## monoclinic AsF4K (space group C2, #5), (001) in-plane biaxial strain of +1.5%
PBEsol results
static dielectric constant ε0: 7.3